First-principles data

| Compound | System | Method | Remark | Result |
|---|---|---|---|---|
| bare monoclinic HfO2(-111) | C atom (in C2H5S; bonded to 2 H, C and S) of reacted EtSH (split into C2H5S (on Hf) and H (on O)), coverage 0.76 per nm² | PBEsol ΔSCF on r2SCAN+rVV10 geometries | not checked against measurements; other products may be lower | core-level C 1s binding-energy shift (relative to C bonded to 2 H, C and S in gaseous EtSH) -1.47 eV |
| α-cristobalite SiO2(101) slab with single (Q3) silanols at a coverage of 4.9 nm⁻² | C atom (in C9H23HfN3; bonded to 3 H and C; one of 3 alike) of the adsorbed product of the step O-Hf(NEtMe)3* + H → O-Hf(NEtMe)2(NMeCHMe)* + H2 (earlier: Hf(NEtMe)4 binds at O-H and loses NEtMe as HNEtMe), surface concentration Γ = 0.61 nm⁻² | PBEsol ΔSCF on r2SCAN+rVV10 geometries | not checked against measurements; the product may have lower forms | core-level C 1s binding-energy shift (relative to C bonded to 3 H and C in gaseous Hf(NEtMe)4) -0.04 eV |
| clean Si(100)-p(2×2) surface with asymmetric dimers | C atom (in C2F3O2; bonded to 3 F and C) of reacted CF3COOH (split into C2F3O2 (on Si) and H (on Si)), surface concentration Γ = 0.85 nm⁻² | r2SCAN ΔSCF on r2SCAN+rVV10 geometries | not checked against measurements; other products may be lower; less sure, as electrons probably drifted into a level that the hole pulls down | core-level C 1s binding-energy shift (relative to C bonded to 3 F and C in gaseous CF3COOH) -2.57 eV; final-state (screening) part of the C 1s shift (relative to C bonded to 3 F and C in gaseous CF3COOH) -1.90 eV |
| amorphous Al2O3 with 7.2 OH per nm² | C atom (bonded to 3 C) of intact adsorbed benzaldehyde, coverage 0.90 per nm² | HSE06 ΔSCF on r2SCAN+rVV10 geometries | not checked against measurements; one small patch, and a learned potential made the glass; the surface is metastable, as it has a lower form; less sure, as electrons probably drifted into a level that the hole pulls down | core-level C 1s binding-energy shift (relative to C bonded to 3 C in gaseous benzaldehyde) 0.17 eV |
| clean Ir(111) | C atom (in C2H6N; bonded to 3 H and N; one of 2 alike) of reacted Sn(NMe2)4 (split into C6H18N3Sn (on Ir) and C2H6N (on Ir)), surface concentration Γ = 0.98 nm⁻² | RPBE ΔSCF on r2SCAN+rVV10 geometries | not checked against measurements; other products may be lower | core-level C 1s binding-energy shift (relative to C bonded to 3 H and N in gaseous Sn(NMe2)4, after adding the adsorbate-free surface's work function) -0.54 eV |
| bare β-Si3N4(0001) | C atom (bonded to 3 H and N; 1.9 Å above the adsorbate-free surface's top heavy atom) of intact adsorbed SiMe3(NMe2), coverage 0.67 per nm² | HSE06 ΔSCF on r2SCAN+rVV10 geometries | not checked against measurements; the surface is metastable, as it has a lower form; at best metastable, as a reacted form is lower | core-level C 1s binding-energy shift (relative to C bonded to 3 H and N in gaseous SiMe3(NMe2)) -0.18 eV |
| SiO2 on 4H-SiC(0001) and (000-1) (model 4) | C atom (bonded to 1 H at 1.09 Å and 3 C at 1.63 to 1.65 Å; 1.5 Å from the defect's centre; 0.9 Å into the 4H-SiC from the interface at the Si face (0001) of 4H-SiC) at a regular C-C bond with added H (charge +1; 0.2 Å into the 4H-SiC from the interface at the Si face (0001) of 4H-SiC) in a stack | HSE06 ΔSCF | atoms' shifts narrowly missed their lab check; one small model of the interface; the passivant doesn't stay bonded at the defect | core-level C 1s binding-energy shift (relative to the mean line inside the 4H-SiC without the defect) 3.30 eV |
| Ru(0001), with a quarter layer of O in hcp hollows (2×2) | C atom (bonded to 3 H and N; one of 2 alike) of intact adsorbed SiH3(NMe2), coverage 0.99 per nm² | PBEsol ΔSCF on r2SCAN+rVV10 geometries | not checked against measurements; at best metastable, as a reacted form is lower | core-level C 1s binding-energy shift (relative to C bonded to 3 H and N in gaseous SiH3(NMe2), after adding the adsorbate-free surface's work function) -0.98 eV |
| bare a-InGaZnO4 | C atom (in C6H15O3Si; bonded to 2 H, O and C; one of 3 alike) of reacted Si(OEt)4 (split into C6H15O3Si (on O and Zn) and C2H5O (on Zn)), surface concentration Γ = 0.86 nm⁻² | HSE06 ΔSCF on r2SCAN+rVV10 geometries | not checked against measurements; one small patch, and a learned potential made the glass; other products may be lower | core-level C 1s binding-energy shift (relative to C bonded to 2 H, O and C in gaseous Si(OEt)4) 0.58 eV |
| clean Mo(110) | C atom (bonded to 3 H and C; one of 2 alike) of intact adsorbed AlMe2(OiPr), surface concentration Γ = 0.89 nm⁻² | PBEsol ΔSCF on r2SCAN+rVV10 geometries | not checked against measurements; at best metastable, as a reacted form is lower | core-level C 1s binding-energy shift (relative to C bonded to 3 H and C in gaseous AlMe2(OiPr), after adding the adsorbate-free surface's work function) -0.73 eV |
| pristine RuAl(110) | C atom (in C12H13Ru; bonded to H and 2 C, and to 2 Ru of the surface) of reacted (benzene)(1,3-cyclohexadiene)ruthenium (split into C12H13Ru (on Al and Ru) and H (on Ru)), surface concentration Γ = 1.00 nm⁻² | PBEsol ΔSCF on r2SCAN+rVV10 geometries | not checked against measurements; other products may be lower | core-level C 1s binding-energy shift (relative to C bonded to H, 2 C and Ru in gaseous Ru(C6H6)(chd), 1.41, 1.42 and 2.21 Å from its heavy neighbours, after adding the adsorbate-free surface's work function) -0.83 eV |
| 4H-SiC | (V_C–F_C) defect complex, 4H polytype, charge -1, on the C site with 4 Si at 1.89 Å, atom: C with 4 Si at 1.85 to 2.20 Å, 2.8 Å from the defect | PBEsol ΔSCF on r2SCAN geometries | such values missed their lab check | core-level C 1s binding-energy shift (relative to the same site in the perfect crystal) -0.80 eV; core-level C 1s binding-energy shift (relative to the mean over C's sites in the perfect crystal) -0.83 eV |